Computed values

According to PBE, a 2D slab of As4S2OSe3 has a mean distance to the closest neighbouring atom of 2.317 Å, a z_max − z_min of the atomic positions of 5.126 Å, a lattice parameter a of 3.586 Å, a cell length b of 9.733 Å, a nearest-neighbor distance averaged over S atoms of 2.295 Å and a nearest-neighbor distance averaged over O atoms of 1.992 Å.

According to MACE-MPA-0+D3(BJ) (machine-learned potential), the neutral v_O defect (next to 2 Ta) in NbTa2K3O9 [No. 164] (30-atom cell, from the pure elements) has a defect formation energy of 5.35 eV.

At the PBE level, the (110) surface of zinc-blende CdSe [F-43m] (6.6 Å film) shows a surface energy γ of 0.29 J m⁻².

According to PBEsol, the (11-20) facet of AuPt [No. 166] (4.2 Å film) has a mean distance to the closest neighbouring atom of 2.703 Å, a vertical distance between the film's topmost and bottommost nuclei of 2.817 Å and a minimum interatomic distance of 2.541 Å.

At the r2SCAN level, Ge substituting for As in Al2PAs [R3m] (1 in 7) shows a substitution energy E_sub of 2.39 eV.

At the MACE-MPA-0 (machine-learned potential) level, Zn4TeSSe2 [Pm] shows an E_f of -0.65 eV atom⁻¹.

According to EAM (force field), Al2CuCo [No. 31] (remark: doubtful: it relaxed to a cell whose proportions differ from the given one's by over 8%) has a lowest q = 0 optical phonon frequency ν_opt (minus sign if imaginary) of 95.98 cm^-1.

According to WC, a neutral Ge vacancy (site 2 of 2) in GeSi4 [Cm] (30-atom cell, Si-rich) (remark: doubtful: it includes the strain energy of another functional's geometry) has a defect formation energy of 3.61 eV.

At the PBEsol level, AlGaIn2O6 [No. 8] shows an average volume per atom of 11.2 Å³/atom.

At the SevenNet-l3i5 (machine-learned potential) level, the neutral v_Zn defect in ZnCdMg2O4 [No. 99] (32-atom cell, from the pure elements) shows a defect formation energy of 3.15 eV.

At the LDA level, lithium [No. 225] shows a DOS near E_F (about ±0.2 eV) of 0.488 states/eV per atom and a mean magnitude of the group velocity on the Fermi surface of 7.854 10⁵ m/s.

According to WC, the (11-20) surface of V2CP MAX phase [P63/mmc] (7.6 Å film) has a calculated band gap of 0.00 eV.

At the PBE level, the (010) facet of NbTaAsP [No. 44] (10.3 Å film) shows a surface energy γ of 2.46 J m⁻².

According to PBE+D3(BJ), the (110) facet of magnesium oxide (9.0 Å film) has a valence band maximum below the vacuum level of 4.68 eV. Experiment gives MgO (Fm-3m) an ionisation energy of 6.7 eV (MIES).

At the r2SCAN level, TiInF4 [No. 215] shows a maximum local spin moment of 0.914 μB.

At the PBE level, ordered Al1.5Ga0.5O3 [No. 8] shows a formation energy referenced to the C2/m phases of Ga2O3 and Al2O3 of 13.91 meV atom⁻¹.